DFT results

Within PBE, rhombohedral Al5P2As3 (R3m) (remark: without LO-TO splitting) is found to have a maximum zone-center phonon frequency (no LO-TO splitting) of 437 cm⁻¹.